Simulation summary

Cu3AsS4 [Pmn21] (-1.5% biaxial strain in the (001) plane) was studied in vdW-DF2, where its energy relative to the unstrained cell equals 3.356 meV/atom and its mean in-plane stress, positive in tension equals -1.796 GPa.
SbFeO3 [R3c, no. 161] (-0.5% biaxial strain in the (0001) plane) was studied in GGA-PBEsol, where its lattice constant a equals 5.532 Å, its lattice constant c equals 13.86 Å, its density equals 6.121 g/cm³, its mean distance to the nearest neighbour equals 1.952 Å, its shortest distance from Fe to its first shell of neighbours equals 1.917 Å and its longest distance from Fe to its first shell of neighbours equals 2.137 Å.
Within GGA-PBE, Cu2CdSnTe2S2 [Fmm2, no. 42] (+1% biaxial strain in the (001) plane) is found to have a theoretical band gap of 0.00 eV.
Within GGA-PBE, gallium aluminum arsenide (GaAl5As6) [Pmm2, no. 25] (+1.5% biaxial strain in the (001) plane) is found to have a lattice constant a of 4.118 Å, a lattice constant b of 12.36 Å, a lattice constant c of 5.647 Å, a density of 3.780 g/cm³, a mean distance to the nearest neighbour of 2.495 Å and a shortest distance from As to its first shell of neighbours of 2.493 Å.